Crystal	Space group	System	Theory	Remark	Result
NiAu	P4/nmm	under 4 GPa pressure	DFT (PBEsol)	-	density of states N(E) averaged over approximately E_F ± 0.2 eV 1.032 states/eV per atom; mean Fermi speed 2.394 10⁵ m/s; spin polarisation in the vicinity of the Fermi level -61.39 %; largest atomic spin magnetic moment 0.491 Bohr magnetons
Mn₂RhB₂	Cmmm	+3% shear deformation between [010] and [001]	DFT (r2SCAN)	-	mean nearest-neighbor separation 2.049 angstrom; minimum distance from Rh to its nearest neighbors 2.253 angstrom; maximum first-shell Rh–neighbour separation r_max 2.253 angstrom
MgTaIr₂	P4/mmm	-	SevenNet-l3i5 (machine-learned potential)	-	B_0 157 GPa
Ga₂Al₂PAs₃	Cm	-	DFT-LDA	doubtful: it includes the strain energy of another functional's geometry	formation energy per atom -0.41 eV atom⁻¹
CsCl-type CoAl	-	+1.2% shear deformation between [110] and [001]	DFT-LDA	-	lowest zone-centre optic mode frequency (negative when imaginary) 342.7 cm⁻¹
Ba₂CuO₂F	R3̄m	biaxial ε_∥ = +2%, (0001) plane	hybrid DFT (HSE06)	-	calculated direct band gap 3.731 eV
TiAs	P63/mmc	+3% uniaxial strain along [11-20]	DFT (PBEsol)	-	ρ(300 K) 36.0 μΩ cm
GePtS₂Se₂	Imm2	-	DFT (PBEsol)	-	B_0 50 GPa
YScAu₂Ga₂	P3̄m1	-	DFT (PBEsol)	-	B_0 106 GPa
ordered In₂Se₁.₅S₁.₅	Cm	-	rVV10	-	conduction-band effective mass 0.10 m_e
NaLiCuPS₄	I4̄	-	MS2	doubtful: it includes the strain energy of another functional's geometry	energy of mixing ΔE_mix (reference states: Na₂CuPS₄ and Li₂CuPS₄, both in space group I4̄) -15.89 meV per atom
GaSiTe	C2/m	-	rVV10	-	calculated bandgap energy 0.35 eV
CdBe7S5Se3	P3m1	+1% biaxial strain in the (0001) plane	DFT (PBEsol)	-	V/N 16.6 Å³/atom
K₂Zn₂PAs	P6̄m2	-	DFT (PBEsol)	-	hole conductivity effective mass (directional harmonic mean) 0.128 m_e; G_Hill 26.89 GPa; Young's modulus (Voigt–Reuss–Hill average) 65.37 GPa; C11 115.4 GPa; C12 34.00 GPa
Hg₃Sb₂BrCl	P1	-	rVV10	doubtful: the cell and its end members may not have kept one structure	energy of mixing ΔE_mix (reference states: Hg₃Sb₂Br₂ and Hg₃Sb₂Cl₂, both in space group P1̄) -1.370 meV per atom
InGa3Al4P8	R3m	-	DFT (r2SCAN)	-	V/N 21.1 Å³/atom